Crystal, Theory, Remark, Log10 of the apparent D in m²/s
H in Cu with 1000 ppm Ti at 170 °C and +1.5 GPa, PBE with harmonic transition-state theory and trapping, positive pressure is hydrostatic tension, -10.45
H in Rh doped with 1000 ppm Ir at T = 150 °C, PBE with harmonic transition-state theory and trapping, -, -12.08